First-principles data

Q: What does RPBE ΔSCF on r²SCAN+rVV10 geometries give for a surface Ir atom (bonded to 9 Ir, and to S of the adsorbate; 0.3 Å above the adsorbate-free surface's top heavy atom) beside reacted SF6 (split into F3S (on Ir) and 3 × F (on Ir)) on bare (111)-oriented iridium surface (coverage 0.98 per nm²) (remark: its lab check passed, but had no case like this; other products may be lower)?
A: The Ir 4f7/2 binding energy (referenced to the Fermi level, calibrated to one measured line) is 61.06 eV and the iridium 4f7/2 core-electron binding energy shift (ΔCEBE) from the same level in the substrate is 0.25 eV.